Calculated properties

r2SCAN+rVV10 gives RbAg2NbBr8 (space group No. 2) a me* (DOS) of 0.88 mₑ, an effective density of states for electrons at T = 300 K of 2.1e+19 cm⁻³, an energy difference between the first and second conduction bands of 0.24 eV, an effective mass of holes of 1.2 mₑ, a hole DOS effective mass of 1.7 mₑ and an effective DOS Nv (T = 300 K) of 5.4e+19 cm⁻³.
DFT-r2SCAN gives Sc2Cr4Ge3C3 (space group No. 15) a resistivity–mean free path product along the worst axis of 88.2 ×10⁻¹⁶ Ω m².
r2SCAN+U shifted to the HSE06 gap predicts that K2Fe(SO4)F3 (space group No. 60) has a RI (long-wavelength limit) of 1.55, an ε_inf of 2.39, a refractive index at 589 nm of 1.57, a birefringence Δn at long wavelengths of 0.032, a refractive-index anisotropy at 589 nm of 0.038 and an Abbe number of 38.
DFT-r2SCAN gives AgIn4SnS8 (space group No. 160) a V/N of 23 Å³ per atom.
r2SCAN+rVV10 gives C4H12O10Sr (space group P-1) a me* (DOS) of 4.9 mₑ, an effective density of states for electrons at T = 300 K of 2.7e+20 cm⁻³, an energy difference between the first and second conduction bands of 0.02 eV, an effective mass of holes of 6.1 mₑ, a hole DOS effective mass of 7.3 mₑ and an effective DOS Nv (T = 300 K) of 5e+20 cm⁻³.
DFT-r2SCAN gives PdAu2Ga4 (space group C2/m) a dNN(Ga–Ga) of 2.54 angstrom, a distance between the nearest palladium and gallium atoms of 2.55 angstrom and a distance between the nearest gold and gallium atoms of 2.56 angstrom.
r2SCAN+U gives Mg2FeNb2O8 (space group No. 15) a saturation magnetic polarisation Js of 0.32 T.
DFT-r2SCAN gives Ti4SnGeN2 (space group No. 187) a spectral position of the reflectivity minimum of 700 nm and a reflectivity at the dip of 51 %.
DFT-r2SCAN gives CaMgAuGa (space group No. 36) a density of states at the Fermi level of 0.39 per eV per atom.
DFT-r2SCAN gives Pd6Sb2P (space group No. 189) a Pd 4d orbital occupancy per atom of 9.3, a mean energy of the filled palladium 4d states measured from the Fermi level of -3.61 eV, a Sb 5s orbital occupancy per atom of 1.6, a mean energy of the filled antimony 5s states measured from the Fermi level of -10.30 eV, a Sb 5p orbital occupancy per atom of 3.3 and a mean energy of the filled antimony 5p states measured from the Fermi level of -4.52 eV.
DFT-r2SCAN predicts that InTa5S8 (space group C2/m) has an unscreened free-carrier plasma energy ħω_p of 2.39 eV, a minimum Drude plasma frequency over polarization directions of 1.17 eV, a lowest volume plasmon energy Ep of 21.44 eV, a solar absorptance αs (opaque) of 59 %, a luminous transmittance of a 10 nm thick film of 40 % and a hyperbolic window width of 0.06 eV.
DFT-r2SCAN predicts that RhIr (space group No. 12) has a DOS at the Fermi level (SOC included) of 1.28 per eV per atom and an E_coh (SOC) of 5.80 eV atom⁻¹.
DFT-r2SCAN gives TaPtGa (space group F-43m) a r2SCAN Eg w/o SOC of 1.26 eV.
r2SCAN+rVV10 predicts that La10Os2Br15 (space group P-1) has an opposite-spin valence band edge below the VBM of 0.13 eV and an energy of the other spin channel's band edge above the conduction band minimum of 0.10 eV.
DFT-r2SCAN gives Li3Pu3SnS8 (space group No. 166) an avg. Bader vol. (Li) of 4.0 Å^3, an avg. Bader vol. (Pu) of 20.4 Å^3, an avg. Bader vol. (Sn) of 14.9 Å^3 and an avg. Bader vol. (S) of 30.9 Å^3.
DFT-r2SCAN gives La8CoRh2 (space group No. 12) a modulus of rigidity of 12.1 GPa, a modulus of elasticity in tension of 31.4 GPa, a Poisson ratio of 0.30, a theoretical density of 6.59 g/cc, a bulk modulus −V(∂P/∂V) of 24.9 GPa and an AU of 1.2.